| crystal | system | method | remark | result |
|---|---|---|---|---|
| OH-terminated amorphous Al2O3 (7.2 OH nm⁻²) | reaction O-H* + Mo(MeCp)(CO)2(NO) → O-Mo(CO)2(NO)* + MeCpH (Mo(MeCp)(CO)2(NO) = dicarbonyl(methylcyclopentadienyl)(nitrosyl)molybdenum) at a full inhibitor layer of acetylacetone (enol) (bound by Hacac + OH* → C5H7O2* + H2O; 3.6 per nm²), at a gas pressure of 10 Pa, in a 1.11 nm² simulation cell | transition-state theory on HSE06-D3(BJ)//r2SCAN+rVV10 | not checked against measurements; a surface atom is drawn up, over an unknown barrier; an unconfirmed saddle; one patch of a glass that a learned potential made; the slab has a lower form; with estimated vibrations | log10 of the net rate per site in s⁻¹ at 150 °C, ignoring competing reactions -30.3; log10 of the net rate per site in s⁻¹ at 250 °C, ignoring competing reactions -25.0; log10 of the net rate per site in s⁻¹ at 350 °C, ignoring competing reactions -21.3 |
| OH-terminated amorphous TiO2 (4.1 OH nm⁻²) | reaction O-H* + MoO2Cl2 → O-MoO2Cl* + HCl at a full inhibitor layer of 3-hexyne (bound by hexyne + H* → C6H11*; 2.7 per nm²), less one molecule per cell,, at a gas pressure of 10 Pa, in a 1.46 nm² simulation cell | transition-state theory on rev-vdW-DF2//r2SCAN+rVV10 | not checked against measurements; an unconfirmed saddle; one patch of a glass that a learned potential made; the separated products may be too high; with estimated vibrations | log10 of the net rate per site in s⁻¹ at 250 °C, ignoring competing reactions 4.2; log10 of the net rate per site in s⁻¹ at 400 °C, ignoring competing reactions 4.0; log10 of the net rate per site in s⁻¹ at 550 °C, ignoring competing reactions 3.6 |